First-principles data

a-SiO2 with CH3 bonded to surface Si at 4.1 groups/nm², surface O atom (bonded to 2 Si, and to Hf of the adsorbate; 1.4 Å below the adsorbate-free surface's top heavy atom; one of 2 alike) beside intact adsorbed HfF4, coverage 0.69 per nm² by HSE06 ΔSCF on r2SCAN+rVV10 geometries (remark: its lab check passed, but had no case like this; one small patch, and a learned potential made the glass) -> O 1s core ionization energy (relative to the vacuum level of the surface with no adsorbate, calibrated using one experimental peak) 537.61 eV, O 1s BE shift from the substrate signal 0.33 eV
InGaZnO4 in #10, Al_Ga–V_Zn complex, Ga and Zn ordered in rows, charge -2, C1 symmetry, local vibrational mode: the only one found about its light atoms, mainly a stretch of O-Al by r²SCAN -> fraction of the mode's kinetic energy on one O atom 1.77 Å from the defect Al atom 0.73, proportion of the vibrational mode's kinetic energy localised on the aluminum of the defect 0.18
Hf_Ru defect 2.1 Å below the Ru(0001) surface by r2SCAN+rVV10 on rescaled rev-vdW-DF2 geometries (remark: the same calculation in rev-vdW-DF2 missed its lab check on pure metals) -> Hf_Ru defect formation energy with chemical potentials from solid Hf and solid Ru -1.15 eV, E_segr from a like site at 4.2 Å depth to this site (negative if exothermic) -0.53 eV
hydroxylated monoclinic HfO2(-111) surface (2.3 terminal OH/nm², 2.3 bridging OH/nm²), C atom (bonded to 2 H, C and Si) of intact adsorbed Si(nPr)(OMe)3, coverage 0.76 per nm² by HSE06 ΔSCF on r2SCAN+rVV10 geometries (remark: its lab check passed, but had no case like this) -> C 1s core ionization energy (relative to the vacuum level of the surface with no adsorbate, calibrated using one experimental peak) 288.94 eV